Simulation summary

When a sheet of MgSn2O3 is calculated with LDA (remark: doubtful), the hole effective mass mh* harmonically averaged over directions is 4.705 m0.

We ran TASK on Cd5Pb3Te8 in Cm and found that its hole effective mass mh* harmonically averaged over directions is 0.816 m0.

We ran GLLB-SC on Pb2Ge2Se3Te in Pm and found that its hole effective mass mh* harmonically averaged over directions is 0.257 m0.

When SnSi5C6 in Cm (biaxially strained by -3.6% in the (001) plane, cell otherwise fixed) is calculated with PBEsol, the hole effective mass mh* harmonically averaged over directions is 0.776 m0, the elastic strain energy is 50.41 meV atom⁻¹ and the direction-averaged in-plane stress σip (positive for tension) is -21.28 GPa.